Computed values

the gas-phase dissociative ionization e⁻ + MoMe → Mo + CH3⁺ + 2 e⁻ was studied in CCSD(T)//ωB97X-D3(BJ) (remark: not checked against measurements), where its thermochemical threshold at 0 K equals 11.84 eV.
the gas-phase dissociative electron attachment e⁻ + ZrF2(OH)2 → ZrF(OH)2⁻ + F was studied in ωB97M-V//ωB97X-D3(BJ) (remark: not checked against measurements), where its thermochemical threshold at 0 K equals 6.25 eV.
Within ωB97M-V//ωB97X-D3(BJ), the gas-phase dissociative electron attachment e⁻ + PtBr2(CO) → PtBr(CO) + Br⁻ (remark: not checked against measurements) is found to have a thermochemical threshold at 0 K of -1.31 eV.
Within ωB97M-V//ωB97X-D3(BJ), the gas-phase dissociative ionization e⁻ + SiEt(NMe2)3 → Si(NMe2)3⁺ + C2H5 + 2 e⁻ (remark: not checked against measurements) is found to have a thermochemical threshold at 0 K of 8.62 eV.
Within ωB97M-V//ωB97X-D3(BJ), the gas-phase DEA reaction SiHFBr2 + e⁻ → SiFBr2⁻ + H (remark: not checked against measurements) is found to have a thermochemical threshold at 0 K of 0.83 eV.
Within PBE0-D3(BJ)//ωB97X-D3(BJ), the gas-phase dissociative electron attachment e⁻ + Ti(vinyl)(OMe)3 → Ti(vinyl)(OMe)2⁻ + OCH3 (remark: not checked against measurements; a ground state's spin is unsure) is found to have a thermochemical threshold at 0 K of 3.69 eV.
the gas-phase dissociative ionization e⁻ + MgH(OMe) → Mg(OMe) + H⁺ + 2 e⁻ was studied in ωB97M-V//ωB97X-D3(BJ) (remark: not checked against measurements), where its thermochemical threshold at 0 K equals 16.54 eV.
the reaction Ta(SH)3(g) + e⁻ → Ta(SH)2⁻(g) + SH(g) was studied in r2SCAN-D4//ωB97X-D3(BJ) (remark: not checked against measurements; a ground state's spin is unsure; the neutral has a lower form), where its thermochemical threshold at 0 K equals 2.78 eV.
the gas-phase ion-pair formation e⁻ + Rh(MeCp)(CO) → Rh(MeCp)⁻ + CO⁺ + e⁻ was studied in r2SCAN-D4//ωB97X-D3(BJ) (remark: not checked against measurements; a ground state's spin is unsure), where its thermochemical threshold at 0 K equals 15.49 eV.
the gas-phase dissociative ionization e⁻ + BH(OMe)2 → B(OMe)2 + H⁺ + 2 e⁻ was studied in B2GP-PLYP-D3(BJ)//ωB97X-D3(BJ) (remark: not checked against measurements), where its thermochemical threshold at 0 K equals 18.06 eV.
the gas-phase DI channel e⁻ + AsF5 → 2e⁻ + AsF4⁺ + F was studied in ωB97M-V//ωB97X-D3(BJ) (remark: not checked against measurements), where its thermochemical threshold at 0 K equals 13.72 eV.
Within r2SCAN-D4//ωB97X-D3(BJ), the gas-phase dissociative electron attachment e⁻ + CF3OCF=CF2 → CF2CFO + CF3⁻ (parent molecule: perfluoro(methyl vinyl ether)) (remark: not checked against measurements) is found to have a thermochemical threshold at 0 K of 0.45 eV.